Simulation summary

Formula	Symmetry	System	Method	Remark	Formation energy with Fermi level at valence band top (charge 0) [eV]
zincblende zinc selenide	F-43m	B substituting for Zn, in the growth that favours it most, with chemical potentials relative to the elements of -0.17 eV for B and -1.4 eV for Zn	r2SCAN with HSE06 band edges + a hydrogenic model with r2SCAN's band mass	not converged with the cell's size; not checked against measurements	2.58